Computed values

According to HSE06, nitrogen substituting for oxygen neighboring yttrium substituting for aluminum in α-aluminum oxide (lowest-energy configuration for each charge state) (remark: the pair may not be bound; not checked against measurements) has a lowest eigenvalue of the elastic dipole tensor in charge state -1, with the Fermi level at the VBM (positive for lattice expansion) of 14.2 eV, a P_2 (principal elastic dipole components ordered P_1 ≤ P_2 ≤ P_3, positive = expansive), q = -1, E_F = E_VBM of 32.5 eV and an elastic dipole tensor, max. principal value (q = -1, E_F at VBM, > 0 for expansion) of 34.2 eV.
According to r2SCAN, nitrogen substituting for arsenic neighboring tin substituting for gallium in gallium(III) arsenide (lowest-energy configuration for each charge state) (remark: the pair may not be bound) has a lowest eigenvalue of the elastic dipole tensor in charge state +1, with the Fermi level at the VBM (positive for lattice expansion) of -7.6 eV, a P_2 (principal elastic dipole components ordered P_1 ≤ P_2 ≤ P_3, positive = expansive), q = +1, E_F = E_VBM of -7.6 eV and an elastic dipole tensor, max. principal value (q = +1, E_F at VBM, > 0 for expansion) of -6.7 eV.
At the DD-r2SCAN level, As on Si's site next to Zr on Si's site in alpha-quartz SiO2 [P3221] (in its lowest form at each charge) (remark: not checked against measurements) shows a lowest eigenvalue of the elastic dipole tensor in charge state +1, with the Fermi level at the VBM (positive for lattice expansion) of -2.5 eV, a P_2 (principal elastic dipole components ordered P_1 ≤ P_2 ≤ P_3, positive = expansive), q = +1, E_F = E_VBM of 4.4 eV and an elastic dipole tensor, max. principal value (q = +1, E_F at VBM, > 0 for expansion) of 9.8 eV.
At the HSE06 level, F on N's site next to a vacancy of Ga in wurtzite GaN [P63mc] (in its lowest form at each charge) (remark: not checked against measurements) shows a lowest eigenvalue of the elastic dipole tensor in charge state 0 (positive for lattice expansion) of 4.5 eV, a P_2 (q = 0), elastic dipole tensor eigenvalue with P_1 ≤ P_2 ≤ P_3 (positive for expansion) of 6.3 eV and a highest principal component of the elastic dipole tensor, P_max (charge state 0, positive for expansion of the host) of 7.4 eV.